| formula | space group | system | method | remark | result |
|---|---|---|---|---|---|
| otherwise hydrogen-covered silicon (001)-(2×1) surface | - | reaction SnH3* → SnH* + H2(g) (elimination from an adsorbed fragment; the group's H leaves with one of its own H atoms) at the two atoms of one dimer (Si-SnH3 and Si-H), lateral cell area of 2.36 nm² | transition-state theory on HSE06-D3(BJ)//r2SCAN+rVV10 | not checked against measurements; a higher saddle may lie on the way; a lower path may exist; the surface rearranged as it relaxed | log10 of the rate constant in s⁻¹ at 400 °C 2.6; log10 of the rate constant in s⁻¹ at 600 °C 5.0; log10 of the rate constant in s⁻¹ at 800 °C 6.5; log10 of the rate constant in s⁻¹ at 1000 °C 7.5 |
| the reaction CH3CH2CH2* → CH3CH2CH* + H* on Ir(211) | - | - | harmonic transition-state theory on RPBE//rev-vdW-DF2 | - | log₁₀ of the forward rate constant k_f (s⁻¹) at 200 °C 12.6; log₁₀ of the forward rate constant k_f (s⁻¹) at 300 °C 12.8; log₁₀ of the forward rate constant k_f (s⁻¹) at 400 °C 12.9; log₁₀(k_−1/s⁻¹), reverse step, per site with θ = 1 for each reacting adsorbate, T = 300 °C 7.6 |
| single Co adatom on the Ru(0001) surface alloy with 25 at.% Sn in the outermost layer | - | - | transition-state theory on RPBE with PBEsol's prefactor | not checked against measurements; the added element's arrangement is assumed | single-path hopping rate in the most favorable direction at 25 °C 0.91 s⁻¹; single-path hopping rate in the most favorable direction at 100 °C 300 s⁻¹; single-path hopping rate in the most favorable direction at 250 °C 220000 s⁻¹; single-path hopping rate in the most favorable direction at 400 °C 8.4e+06 s⁻¹ |
| amorphous multicomponent oxide with In, Ga and Zn cations in a mole ratio of 3:1:1 | - | In atom (bonded to 6 O at 2.17 to 2.30 Å), defect-free quenched configuration #2 | r2SCAN with semicore states | such values missed their lab check, which had only other elements; a learned potential made the glass; the sign means little, as η is near 1 | indium-115 quadrupolar coupling C_Q 119 MHz |
| amorphous InGaZnO4 surface with an OH density of 6.9 nm⁻² | - | reaction O-SnMe3* + H2O → O-SnMe2(OH)* + CH4 (co-reactant's ligand exchange; following O-H* + SnMe4 → O-SnMe3* + CH4; the grafted Sn is bonded to one O of the surface), lateral cell area of 1.16 nm² | r2SCAN+rVV10 | not checked against measurements; one patch of a glass that a learned potential made | adsorption energy prior to reaction, negative for binding -0.86 eV; ΔE_rxn from the separated reactants to the separated products -0.93 eV; product-complex energy relative to the separated reactants (products adsorbed, not yet desorbed) -1.06 eV; desorption energy of the gas-phase product 0.13 eV |
| aqueous P2O7⁴⁻ | - | singlet; ligand, in any protonation state: pyrophosphate | B3LYP-D4/C-PCM with no outer waters | - | maximum harmonic frequency ω_max 1069 cm⁻¹ |
| wurtzite AlN with Mg on 25% of the cation sites and Ge on 25% of the cation sites | - | stress-free, one quasi-random Al24Mg12Ge12N48 cell | r²SCAN | - | c-axis longitudinal acoustic velocity with piezoelectric stiffening 9.42 km/s |
| oxygen-deficient La-doped rutile TiO2 (4 Ti-site La and 2 O vacancies in 8 f.u.) | - | lowest arrangement found, stress-free, space group Cc, the ideal rutile cell's axes a ≤ b, single domain at 0 K and fixed strain | r2SCAN+rVV10 with PBEsol's Born charges and ε∞ | this method missed its lab check; the rutile cell is probably only metastable; the rutile cell is partly reconstructed; undoped rutile TiO2 comes out much too soft | differential permittivity along c averaged over fields from −1 to +1 MV/cm 25.4; field-induced polarisation along c at 1 MV/cm, stiffer sense 2.15 μC cm⁻²; energy storage density at 1 MV/cm in the stiffer direction along the c axis 1.07 J/cm³; induced polarization P_ind at E = 1 MV/cm (along c, softer polarity) 2.17 μC cm⁻²; ESD at 1 MV/cm (along c, softer polarity) 1.08 J/cm³ |
| CoSi2 | Fm-3m | interstitial S | r2SCAN + defect scattering theory | not checked against measurements | Δρ_0/c in the dilute limit 7.35 μΩ cm per at.% |
| adsorbed Al(Me-amd)I2 on CoAl(110) with Al/Co termination | - | Me-amd: N,N'-dimethylacetamidinate | optB88-vdW//rev-vdW-DF2 | the same calculation in rev-vdW-DF2 missed its lab check on binding energies; an adsorbate has partly split | adsorption free energy in the harmonic approximation at 200 °C and 10 Pa -1.91 eV; adsorption free energy in the harmonic approximation at 300 °C and 10 Pa -1.61 eV; adsorption free energy in the harmonic approximation at 400 °C and 10 Pa -1.32 eV |
| aqueous-phase reaction of HF, aided by H3O⁺, with the silicon nitride model compound Si(NH2)2(OH)-N(SiH3)2 to break the Si–N bond | - | associative mechanism, 3 additional explicit waters, preformed etchant complex at 1 mol/L | ωB97M-V/C-PCM//B3LYP-D4 | this method missed its lab check; the change with temperature is unreliable; probably overstates the barrier, as another protonated group would leave first; ωB97M-V's Si-N barriers are far below those from measured etch rates | log10 of the Eyring rate constant per bond (s⁻¹) at 80 °C and 1 M preassociated etchant 5.3 |
| amorphous SiO2 surface with an OH density of 4.1 nm⁻² | - | reaction O-H* + SiHCl3 → O-SiHCl2* + HCl (first ligand exchange), lateral cell area of 1.45 nm² | transition-state theory on ωB97M-V//r2SCAN+rVV10 with a CCSD(T) cluster correction | r2SCAN+rVV10 missed its lab check on barriers; one patch of a glass that a learned potential made | decadic logarithm of the rate per available site in 1/s, from the gas phase over the barrier, at 1 Torr and 100 °C -6.1; decadic logarithm of the rate per available site in 1/s, from the gas phase over the barrier, at 1 Torr and 200 °C -4.7; decadic logarithm of the rate per available site in 1/s, from the gas phase over the barrier, at 1 Torr and 300 °C -3.9; decadic logarithm of the rate per available site in 1/s, from the gas phase over the barrier, at 1 Torr and 400 °C -3.2; log k (base 10, s⁻¹) referenced to the adsorbed state, T = 100 °C -3.0; log k (base 10, s⁻¹) referenced to the adsorbed state, T = 200 °C 0.0 |